N on the O site (site 4 of 7) in Mg4Zn3O7 [Imm2] (x_N = 2.86%) was studied in LC-ωPBE (remark: doubtful), where its computed width of the largest electronic gap close to EF equals 7.576 eV.